Computed values

formula & method & remark & result \\
\hline
asymmetric 46.8° grain boundary (1 -12 8)/(14 -3 2) (Σ19) in fcc Ir & r²SCAN & not checked against measurements & grain boundary energy per unit area 1.69 J/m^2 \\
asymmetric 52.2° grain boundary (3 -4 0)/(2 -11 10) (Σ75) in bcc W & GGA-PBEsol & not checked against measurements & grain boundary energy per unit area 2.52 J/m^2 \\
fcc Al Σ3 [1-10] ATGB with (11 11 -7)/(-1 -1 17) planes & r²SCAN & this method missed its lab check; may include another fault beside the boundary; a lower structure may exist & grain boundary energy per unit area 0.487 J/m^2; areal excess volume 0.16 Å \\
Σ25 (710)[001] symmetric tilt grain boundary in diamond-cubic Si & GGA-PBEsol & not checked against measurements & grain boundary energy per unit area 0.632 J/m^2 \\
the (114)[1-10] symmetric tilt grain boundary in C11b WSi2 & GGA-PBEsol & not checked against measurements & grain boundary energy per unit area 2.010 J/m^2 \\
Σ21 (541)[-111] symmetric tilt grain boundary in bcc Mo & RPBE & the same calculation in r2SCAN missed its lab check & grain boundary energy per unit area 1.749 J/m^2 \\
(11-21)[1-100] symmetric tilt grain boundary of hcp Ru & r²SCAN & this method missed its lab check & grain boundary energy per unit area 0.995 J/m^2; areal excess volume 0.05 Å \\
the Σ43 (335)[1-10] symmetric tilt grain boundary in fcc Rh & RPBE & the same calculation in r2SCAN missed its lab check; a lower structure may exist; may depend on the cell's size & grain boundary energy per unit area 1.090 J/m^2 \\
the Σ7 (111) twist grain boundary in fcc Cu & RPBE & the same calculation in r2SCAN missed its lab check & grain boundary energy per unit area 0.334 J/m^2 \\
the Σ17 (530)[001] symmetric tilt grain boundary in diamond-cubic C & GGA-PBEsol & not checked against measurements & grain boundary energy per unit area 3.715 J/m^2 \\